Simulation summary

Crystal; Symmetry; Case; Method; Result
W2TiMoTe8; P3m1; -1.6% uniaxial strain along [1-100]; rev-vdW-DF2; mean atomic volume 25.6 A^3/atom
C18H8N4O2; C2/m; at 1 GPa; vdW-DF2; theoretical bandgap 1.44 eV